When the Y-Ti pair (Y_Al–Ti_Al) in 2H-aluminum nitride (charge 0, spin 1/2, about Cs symmetry, nucleus: Al with 4 N at 1.87 to 1.90 Å, 3.17 Å from the atom with the most spin, mean of 2 alike) is calculated with r2SCAN on HSE06 geometries, the quadrupole coupling eQVzz/h of ²⁷Al is 1.85 MHz and the net spin on the atom (in its Voronoi cell) is 0.005 electrons.
We ran r2SCAN on HSE06 geometries on Hf on Al's site next to a vacancy of Al in alpha-Al2O3 (space group R-3c) (charge -1, spin 1/2, about C1 symmetry, nucleus: Al with 6 O at 1.83 to 1.96 Å, 1.87 Å from the atom with the most spin) and found that its quadrupole coupling eQVzz/h of ²⁷Al is -1.78 MHz and its net spin on the atom (in its Voronoi cell) is -0.007 electrons.